Computed values

rev-vdW-DF2 gives SnSi2O6 (C222, #21) (constrained to the GeSi2O6 lattice) a computed Eg^dir of 3.317 eV.

DFT (PBEsol) gives barium lead tin oxide (BaPbSn2O6) (P4/mmm, #123) (-0.8% axial strain in the [110] direction) a computed Eg^dir of 1.846 eV.